Calculated properties

compound  space group  case  theory  remark  electron affinity [eV]
Sb2SSeTe  C2/m  sheet, 2 layers  HSE06+D3(BJ)  -  4.62
Sn3Sb2Se6(10-11)  #162  9.3 Å thick layer  LDA  -  3.85
SbAlTe3  P21/m  (010) surface, 6.1 Å film  PBEsol  -  4.40
BeZn2Te3  -  film, in (100) orientation,, roughly 8 Å in thickness, corresponding to a {110} face of the cubic parent  r2SCAN  -  3.12
Ba2Bi2S5  C2/m  (110) surface, 9.7 Å film  HSE06  -  2.16
Rb2MgCl2I2(100)  #139  5.1 Å thick layer  mBEEF  -  1.89
AlSCl  #156  atomically thin sheet, 1 ML  LDA  doubtful  4.50
ordered InP0.75As0.25  -  film, in (11-20) orientation,, ~10 Å thick ({110} of the parent cubic lattice), outermost As replaced by Sb  HSE06  -  3.90
ordered Ga0.2Al0.8P0.8As0.2(010)  #8  3.9 Å thick layer  PBEsol+D3  -  3.80
ScBiTe3  #160  atomically thin sheet, 2L  rev-vdW-DF2  doubtful  5.67
In3PAs2(100)  #119  8.5 Å thick layer  HSE06  -  3.76
CdAlAsSe  R3m  (11-20) surface, 6.2 Å film  PBEsol+D3(BJ)  -  4.33